Simulation summary

Compound  Symmetry  Theory  E_form [eV/atom]
Hf3Ge2  P4/mbm, tetragonal  PET-OMat-S (machine-learned potential)  -0.69